{"formula": "F in place of one Ti atom 2.8 Å below the Si/Ti-terminated C54-TiSi2(131) surface", "case": "axes a < b < c, F relaxes off the site", "xc": "rev-vdW-DF2", "remark": "a host atom moved far off its site", "height of F above the clean surface's top atoms [Å]": -1.78, "displacement of F from the lattice site [Å]": 1.12, "distance from F to the nearest Si [Å]": 1.97, "distance from F to the nearest Ti [Å]": 2.04, "Bader charge of F [e]": -0.85, "largest displacement of a host atom [Å]": 1.29}
{"formula": "single fluorine solute atom on a substitutional site 2.2 Å below the (111) surface of iridium", "xc": "rev-vdW-DF2", "height of F above the clean surface's top atoms [Å]": -2.72, "displacement of F from the lattice site [Å]": 0.54, "distance from F to the nearest Ir [Å]": 2.36, "Bader charge of F [e]": -0.63, "largest displacement of a host atom [Å]": 0.10}
{"formula": "substitutional F at the Al site 2.1 Å below the Al/Ru-terminated RuAl(110) surface", "xc": "rev-vdW-DF2", "height of F above the clean surface's top atoms [Å]": -1.61, "displacement of F from the lattice site [Å]": 0.52, "distance from F to the nearest Ru [Å]": 2.13, "Bader charge of F [e]": -0.66, "largest displacement of a host atom [Å]": 0.15}
{"formula": "atomic F on the stepped Mo(321) surface", "case": "F coverage 1.8 atoms/nm², lowest-energy site", "xc": "rev-vdW-DF2", "height of F above the clean surface's top atoms [Å]": 1.64, "distance from F to the nearest Mo [Å]": 2.11, "Bader charge of F [e]": -0.70}